Computed values

monoclinic Bi2Br2Ca2SeTe3 (Cm, no. 8); r2SCAN; energy of mixing from CaBiSe2Br and CaBiTe2Br in the C2/m structure: 0.849 meV/atom